DFT results

Compound, System, Functional, Remark, Result
isolated slab with 8 metal-atom layers built from bulk P21/c ZrO2 in the (110) orientation, 3 HCl adsorbed on each surface per 39 Å² cell, PBEsol on r2SCAN+rVV10 geometries, not checked against measurements; sensitive to the arrangement of H, magnitude of the difference between its faces' vacuum levels 0.00 eV
isolated slab with 8 metal-atom layers built from bulk P21/c HfO2 in the (011) orientation, 4 H2O adsorbed on each surface per 37 Å² cell, r2SCAN+rVV10, not checked against measurements; some molecules are loosely bound and turn easily; sensitive to the arrangement of H, "magnitude of the difference between its faces' vacuum levels 0.01 eV; change in ionisation energy from the bare film (from the bulk band edge, mean of both faces) -1.13 eV"
isolated slab with 6 metal-atom layers built from bulk P42/nmc Hf0.5Zr0.5O2 in the (001) orientation, "2 HCl adsorbed on each side of the slab per 26 Å² cell, Hf and Zr on alternating planes, indexed to a 3.6 × 3.6 × 5.2 Å bulk cell", PBEsol on r2SCAN+rVV10 geometries, not checked against measurements; sensitive to the arrangement of H, magnitude of the difference between its faces' vacuum levels 0.00 eV
free-standing (001)-cut membrane of rutile-structured TiO2 (P42/mnm) comprising 10 cationic layers, "2×2 in-plane cell, uptake of 4 HCl per face per 84 Å²", PBEsol on r2SCAN+rVV10 geometries, not checked against measurements; sensitive to the arrangement of H, magnitude of the difference between its faces' vacuum levels 0.02 eV
a free-standing (-201) film of 6 cation layers cut from β (C2/m) Ga2O3, "indexed on a 12.2 × 3.0 × 5.8 Å cell, 2×1 cell, with 2 × (O replaced by NH) on each face per 45 Å² cell", r2SCAN on r2SCAN+rVV10 geometries, not checked against measurements; sensitive to the arrangement of H, magnitude of the difference between its faces' vacuum levels 0.01 eV